Calculated properties

Compound; Space group; Functional; O a-axis RMS displacement at 298 K [Å]; u_rms(O) along b at 298 K [Å]; √⟨u_c²⟩ of O at 298 K [Å]
HgO3Zn2; Fdd2, orthorhombic; r²SCAN; 0.109; 0.105; 0.108